{"formula": "CuKScSe3", "sg": "P21/m, No. 11", "xc": "r2SCAN+rVV10", "ε_1 at 633 nm": 4.6, "imaginary part of the dielectric function at 633 nm": 2.0}
{"formula": "AgAu2Mg2", "sg": "P4/mbm, No. 127", "xc": "r2SCAN meta-GGA", "reflectance at 450 nm [%]": 81, "reflectance at 550 nm [%]": 84, "reflectance at 633 nm [%]": 84, "reflectance at 650 nm [%]": 84}
{"formula": "Mg3Ni4Sc", "sg": "P4/mmm, No. 123", "xc": "r2SCAN meta-GGA", "11 component of the elastic stiffness tensor in Voigt notation [GPa]": 132, "12 component of the elastic stiffness tensor in Voigt notation [GPa]": 92.0, "13 component of the elastic stiffness tensor in Voigt notation [GPa]": 73.5, "33 component of the elastic stiffness tensor in Voigt notation [GPa]": 137, "44 component of the elastic stiffness tensor in Voigt notation [GPa]": 61.6, "66 component of the elastic stiffness tensor in Voigt notation [GPa]": 78.8}
{"formula": "AlAu4BaIn2", "sg": "R-3m, No. 166", "xc": "r2SCAN meta-GGA", "plasma frequency ω_p [eV]": 5.26, "rms band velocity at the Fermi level [×10⁵ m/s]": 9.16, "product of electrical resistivity ρ and carrier mean free path λ [×10⁻¹⁶ Ω m²]": 17.2, "minimum plasma frequency [eV]": 2.30, "plasma frequency along the direction where it is highest [eV]": 6.24, "best-axis ρλ [×10⁻¹⁶ Ω m²]": 12.7}
{"formula": "B4Ba2Ir3Rh2", "sg": "Fmmm, No. 69", "xc": "r2SCAN meta-GGA", "cell volume per atom [Å³ per atom]": 15.1}
{"formula": "Au2IRb5", "sg": "I4/mcm, No. 140", "xc": "r2SCAN meta-GGA", "Rb 4p PDOS per atom integrated over occupied states": 6.0, "DOS-weighted average of E − E_F over occupied Rb 4p states [eV]": -13.47, "Au 5d PDOS per atom integrated over occupied states": 9.9, "DOS-weighted average of E − E_F over occupied Au 5d states [eV]": -4.14, "I 5p PDOS per atom integrated over occupied states": 5.7, "DOS-weighted average of E − E_F over occupied I 5p states [eV]": -4.77}
{"formula": "As2Cu3Pd4", "sg": "P-3m1, No. 164", "xc": "r2SCAN meta-GGA", "average Bader volume of Pd [Å^3]": 15.6, "average Bader volume of Cu [Å^3]": 11.5, "average Bader volume of As [Å^3]": 14.9}
{"formula": "CaIr2La3", "sg": "Ibam, No. 72", "xc": "r2SCAN meta-GGA", "spectral width of the hyperbolic regime [eV]": 0.00, "average interband dielectric loss factor ε″ over the 800–2500 nm band": 34}